{"formula": "thermal ALD of TiSi2 on Si-terminated C49-TiSi2(021) (axes a < c < b) from Ti(N(CH3)2)2Cl2, then Si2Cl6, then H2", "case": "doses: 10 Pa for 2 s then 100 Pa for 10 s then 100 Pa for 10 s, with 5 s purges", "xc": "a mean-field microkinetic model on optB88-vdW//rev-vdW-DF2 (worse than guessing on published processes)", "remark": "this model missed its lab check; growth from the precursor alone may be false; the model has no sink for the precursor's carbon, so any that stays limits growth; no growth of TiSi2, with solid TiN favoured; that may be false, as this functional puts deposition too far uphill; the precursor alone deposits more if its residues can form a compound", "net Si growth per cycle at 300 °C [atoms/nm²]": 0.081, "net Ti growth per cycle at 300 °C [atoms/nm²]": 0.086}
{"formula": "thermal ALD of Ti5Si3 on Si/Ti-terminated Ti5Si3(0001) with the dosing sequence Ti(N(CH3)2)4 → SiCl4 → H2", "case": "doses: 10 Pa for 2 s then 100 Pa for 10 s then 100 Pa for 10 s, with 5 s purges", "xc": "a mean-field microkinetic model on r2SCAN+rVV10//rev-vdW-DF2 (worse than guessing on published processes)", "remark": "this model missed its lab check; the model has no sink for the precursor's carbon, so any that stays limits growth; some by-products' volatility is assumed; etching; that may be false, as this functional puts deposition too far uphill", "net Si growth per cycle at 300 °C [atoms/nm²]": -0.28, "net Ti growth per cycle at 300 °C [atoms/nm²]": -0.46}